When a neutral As-on-Sb antisite defect in Sc₂AsSb in #194 (32-atom cell, from the pure elements) is calculated with HSE06 (remark: doubtful: it includes the strain energy of another functional's geometry), the E_f is -0.63 eV.
When the (001) surface of ZrCrB in #129 (6.7 Å film) is calculated with HSE06, the density of states within about 0.2 eV of the Fermi energy is 0.689 states/eV per atom.
When the (10-10) surface of Na3Ba3AsSb2 in P-62m (21.6 Å film) is calculated with optB86b-vdW, the VBM depth below vacuum is 3.00 eV.
When Na₄GaI₅ in #12 is calculated with PBEsol (remark: without LO-TO splitting), the ω_max(Γ) is 151 1/cm.